Calculated properties

Ca1 In4 Ni1 [Cmcm], (101)-oriented single crystal, current direction [10-1], completely diffuse boundary scattering at the surfaces by r2SCAN + a Boltzmann size-effect model (remark: not checked against measurements; its bulk resistivity comes from a calculation that missed its lab check) -> ρ(295 K) of a square wire, w = h = 5 nm 44.0 μΩ-cm, ρ(295 K) of a square wire, w = h = 10 nm 28.5 μΩ-cm, ρ(295 K) of a square wire, w = h = 20 nm 20.7 μΩ-cm
Be1 Pd3 [Cmcm], (011)-oriented single crystal, current direction [100], completely diffuse boundary scattering at the surfaces by r2SCAN + a Boltzmann size-effect model (remark: not checked against measurements; its bulk resistivity comes from a calculation that missed its lab check) -> ρ(295 K) of a square wire, w = h = 5 nm 10.6 μΩ-cm, ρ(295 K) of a square wire, w = h = 10 nm 7.52 μΩ-cm, ρ(295 K) of a square wire, w = h = 20 nm 5.78 μΩ-cm